DFT results

Compound; Case; Theory; Lattice constant a [Å]; Lattice constant c [Å]; Density [g/cm³]; Mean distance to the nearest neighbour [Å]; Shortest distance from Fe to its first shell of neighbours [Å]; Longest distance from Fe to its first shell of neighbours [Å]; expt.
tetrataenite (NiFe); external pressure of 4 GPa; PBEsol; 2.449; 3.518; 9.018; 2.449; 2.449; 2.468; "NiFe (tetrataenite, P4/mmm) at ambient pressure: density 8.28 g/cm³; NiFe (tetrataenite, tetraauricupride type, P4/mmm) at ambient pressure: a = 2.533, c = 3.582 Å (primitive tetragonal cell, Z=1)"